We ran r2SCAN meta-GGA on an O atom (bonded to 2 In and 1 Ga; 3.86 Å from the defect) at interstitial H (charge -1; as H on metal; nearest metals Zn at 1.6 Å, In at 2.0 Å, Zn at 3.2 Å, Zn at 3.3 Å and In at 3.7 Å) in amorphous InGaZnO4 of low density (5.53 g/cm³) (remark: not checked against measurements; a learned potential made the glass; usually not the lowest form at this charge; without the cell's charged background, about 0.2 eV higher per unit of positive charge; with the core hole its sign may differ) and found that its initial-state O 1s core-level shift (CLS) from the mean O binding energy in the defect-free film is -0.16 eV and its ΔEB(O 1s, initial state) with respect to the same site in the defect-free cell is -0.09 eV.